Computed values

| formula | theory | remark | E$_m$(S_Ag–V_Ag) along [1$\bar{1}$0] [eV] | E$_m$(S_Ag–V_Ag) along [11$\bar{4}$] [eV] | sulfur interstitial or interstitialcy migration barrier in the [1$\bar{1}$0] direction [eV] |
|---|---|---|---|---|---|
| S diffusion along the Σ9 (221)[1$\bar{1}$0] STGB in fcc Ag | r2SCAN | this method missed its lab check | 0.25 | 0.63 | 0.38 |